{"compound": "NpPO₄Cl", "space_group": "C2/m", "method": "r²SCAN", "separation of the two highest valence bands in the VBM spin channel [eV]": 0.00}
{"compound": "Ni2MnO2(BO3)", "space_group": "Pbam", "method": "r2SCAN+U", "separation of the two highest valence bands in the VBM spin channel [eV]": 0.00}
{"compound": "FeNaP₂O₆F₂", "space_group": "P2₁/c", "method": "r2SCAN+U", "separation of the two highest valence bands in the VBM spin channel [eV]": 0.00}
{"compound": "CoCs₂F₄", "space_group": "I4/mmm", "method": "r2SCAN+U", "separation of the two highest valence bands in the VBM spin channel [eV]": 0.09}
{"compound": "Cs2TcI4Br2", "space_group": "C2/m", "method": "r2SCAN+rVV10", "separation of the two highest valence bands in the VBM spin channel [eV]": 0.15}
{"compound": "FeSrO₃", "space_group": "P2₁/m", "method": "r2SCAN+U", "separation of the two highest valence bands in the VBM spin channel [eV]": 0.03}
{"compound": "LaMnN2", "space_group": "Pmmn", "method": "r²SCAN", "separation of the two highest valence bands in the VBM spin channel [eV]": 0.00}
{"compound": "MgBaF₆", "space_group": "C2/m", "method": "r²SCAN", "separation of the two highest valence bands in the VBM spin channel [eV]": 0.02, "absolute energy difference between the majority- and minority-spin VBMs [eV]": 0.03}
{"compound": "CrMnTl₂F₆", "space_group": "I4/mmm", "method": "r2SCAN+U", "separation of the two highest valence bands in the VBM spin channel [eV]": 0.87}
{"compound": "CoMgSi₂O₆", "space_group": "C2/c", "method": "r2SCAN+U", "separation of the two highest valence bands in the VBM spin channel [eV]": 0.03}
{"compound": "WCrInO₆", "space_group": "P-31c", "method": "r2SCAN+U", "separation of the two highest valence bands in the VBM spin channel [eV]": 0.02}
{"compound": "Na2InCrO4", "space_group": "P2/m", "method": "r2SCAN+U", "separation of the two highest valence bands in the VBM spin channel [eV]": 0.00}
{"compound": "NiCa₆N₅", "space_group": "P6₃/mcm", "method": "r²SCAN", "separation of the two highest valence bands in the VBM spin channel [eV]": 0.00}
{"compound": "škáchaite (CaCoC₂O₆)", "method": "r2SCAN+U", "separation of the two highest valence bands in the VBM spin channel [eV]": 0.00}
{"compound": "double perovskite IrMgCa₂O₆", "method": "r²SCAN", "separation of the two highest valence bands in the VBM spin channel [eV]": 0.16}
{"compound": "U₂YTl₃Te₆", "space_group": "C2/m", "method": "r2SCAN+rVV10", "separation of the two highest valence bands in the VBM spin channel [eV]": 0.00}